Computed values

formula, symmetry, case, method, remark, result
Cu, Fm-3m, Cd on Cu's site at the coherent twin boundary on (111), r²SCAN, -, "net atomic charge of Cd from Bader analysis, site nearest the fault plane 0.19 e; nearest-neighbor distance of Cd on the site nearest the fault plane 2.599 angstrom; cadmium Bader net charge away from the fault (bulk-like site) 0.19 e; shortest bond length of Cd in the bulk-like region away from the fault 2.598 angstrom; relaxation volume Ω_rel in the bulk-like region distant from the fault 8.5 Å³"
Pt, Fm-3m, "Cd solute atom at an Pt lattice site, coherent TB on (111),", r²SCAN, -, "net atomic charge of Cd from Bader analysis, site nearest the fault plane 0.75 e; nearest-neighbor distance of Cd on the site nearest the fault plane 2.806 angstrom; cadmium Bader net charge away from the fault (bulk-like site) 0.76 e; shortest bond length of Cd in the bulk-like region away from the fault 2.797 angstrom; relaxation volume Ω_rel in the bulk-like region distant from the fault 2.7 Å³"
W, Im-3m, Cd on W's site at the top of the slip by 1/2[1-11] on (110), r²SCAN, -, "net atomic charge of Cd from Bader analysis, site nearest the fault plane -0.17 e; nearest-neighbor distance of Cd on the site nearest the fault plane 2.793 angstrom; cadmium Bader net charge away from the fault (bulk-like site) -0.12 e; shortest bond length of Cd in the bulk-like region away from the fault 2.801 angstrom; relaxation volume Ω_rel in the bulk-like region distant from the fault 2.6 Å³"
"added Cd atom in organosilicate glass (SiCOH), methyl-to-silicon ratio 2:3", -, "for q = +1, averaged over cells with only the lowest-energy site of each counted", r²SCAN, the glass is a bond-switching model, q_Bader(Cd) 0.84 e; net magnetic moment (spin) 1 Bohr magnetons
interstitial Cd in fluorinated silica glass (SiOF) containing 7% F, -, "in charge state 0, mean value across supercells", r²SCAN, the glass is a bond-switching model, QTAIM charge of Cd at the transition state of migration 0.17 e; total magnetisation at the diffusion saddle point 0 Bohr magnetons; distance from Cd to its nearest atom at the transition state of migration 2.74 angstrom; strain energy of the glass at the transition state of migration 0.56 eV